Simulation summary

We ran rev-vdW-DF2 on the surface reaction CCO_ads → CO_ads + C_ads over Mo(111) (remark: not checked against measurements) and found that its ΔE_rxn (species adsorbed separately) is 0.58 eV.

We ran optB88-vdW//rev-vdW-DF2 on the reaction CH3C(O)CHC(CH2)O* → CH2C(O)CHC(CH2)O* + H* on Pt(111) (remark: not checked against measurements) and found that its ΔE_rxn (species adsorbed separately) is 0.04 eV.